First-principles data

Compound, Symmetry, System, Functional, Ionization energy [eV]
AlNaSi, "P4/nmm, No. 129", "(100) surface, 8.2 Å film", RPBE, 3.22
PbGeSSe, Pmn21, "(100) surface, 8.0 Å film", revPBE, 4.43